formula	system	theory	remark	energy relative to the rock salt phase [meV per formula unit]
zinc blende AlN doped with 58.3% Sc on the cation sites	relaxed lattice parameters and positions (zero stress), one Sc28Al20N48 SQS, no configurational averaging	PBEsol	not checked against measurements	293.1